With linear response in LDA, we obtain for Cu7Ni3 (C2/m, no. 12) a largest Stoner product of 0.64.